Simulation summary

* Ge4Bi3InTe10 [Pm]: DFT (LDA) mean density of states in a window of roughly ±0.4 eV centred on EF 0.247 states/eV per atom
* VHf3C2As2 [P3m1]: SCAN+rVV10 mean density of states in a window of roughly ±0.4 eV centred on EF 0.437 states/eV per atom
* post-perovskite calcium iridate: mBEEF mean density of states in a window of roughly ±0.4 eV centred on EF 0.502 states/eV per atom
* NbZr3HfN5 [I4mm], neutral V(Hf) defect, 50 atoms/cell: r2SCAN+SOC (remark: doubtful: the cells may differ in a second way, such as a distortion that only some of them made, so their differences needn't come from the stated change) mean density of states in a window of roughly ±0.4 eV centred on EF 0.317 states/eV per atom
* L10 FeNi, Re(Ni) defect, 12.5% Re substitution: r2SCAN+rVV10 (remark: doubtful) mean density of states in a window of roughly ±0.4 eV centred on EF 0.671 states/eV per atom, spin polarisation near the Fermi level -34.69 %, total magnetic moment per cell 24.25 Bohr magnetons, largest atomic spin magnetic moment 2.765 Bohr magnetons
* Ta4Mo3WN4 [I4mm]: WC mean density of states in a window of roughly ±0.4 eV centred on EF 0.239 states/eV per atom
* GaB5P6 [P1], Ge substituting for B (site 3 of 5), 1 in 10: DFT-PBEsol (remark: doubtful: it relaxed to a cell whose proportions differ from the given one's by over 8%) mean density of states in a window of roughly ±0.4 eV centred on EF 0.129 states/eV per atom
* ZrNi2Si2 [I4/mmm], Co substituting for Si, 1 in 10: r2SCAN+rVV10 mean density of states in a window of roughly ±0.4 eV centred on EF 0.634 states/eV per atom